According to CCSD(T)//ωB97X-D3(BJ), dissociative electron attachment to gas-phase RuH2Cl2 yielding Cl⁻ and RuH2Cl (remark: not checked against measurements; a species has a lower, rearranged form) has a thermochemical threshold energy at 0 K of 0.26 eV.
According to ωB97M-V//ωB97X-D3(BJ), the gas-phase dissociative electron attachment e⁻ + tfac → CH3C(O)CHCCF3 + O⁻ (parent molecule: the neutral radical of the trifluoroacetylacetonato ligand) (remark: not checked against measurements) has a thermochemical threshold energy at 0 K of 4.05 eV.
According to PBE0-D3(BJ)//ωB97X-D3(BJ), the gas-phase dissociative electron attachment e⁻ + TaCl4(OMe) → TaCl4 + OCH3⁻ (remark: not checked against measurements) has a thermochemical threshold energy at 0 K of 2.55 eV.
At the CCSD(T)//ωB97X-D3(BJ) level, e + GaFCl → F + GaCl+ + 2e (dissociative ionization, gas phase) (remark: not checked against measurements) shows a thermochemical threshold energy at 0 K of 13.01 eV.
At the CCSD(T)//ωB97X-D3(BJ) level, the gas-phase dissociative ionization e⁻ + Et2O → CH3CHOCH2CH3⁺ + H + 2 e⁻ (parent molecule: diethyl ether) shows a thermochemical threshold energy at 0 K of 10.15 eV.
According to B2GP-PLYP-D3(BJ)//ωB97X-D3(BJ), the gas-phase DEA channel Ga(CF3)3 + e⁻ → Ga(CF3)2⁻ + CF3 (remark: not checked against measurements) has a thermochemical threshold energy at 0 K of 0.11 eV.
According to ωB97M-V//ωB97X-D3(BJ), the gas-phase ion-pair formation e⁻ + AlH3(NCMe) → AlH2(NCMe)⁺ + H⁻ + e⁻ (NCMe: acetonitrile) (remark: not checked against measurements) has a thermochemical threshold energy at 0 K of 8.02 eV.
According to CCSD(T)//ωB97X-D3(BJ), the gas-phase ion-pair formation e⁻ + ZnMeCl → ZnCl⁻ + CH3⁺ + e⁻ (remark: not checked against measurements) has a thermochemical threshold energy at 0 K of 10.96 eV.